{"compound": "Sr2ZrTiO6", "space_group": "P4/mmm", "system": "at 5 GPa", "method": "DFT (PBE)", "theoretical direct gap E_g,dir [eV]": 2.494}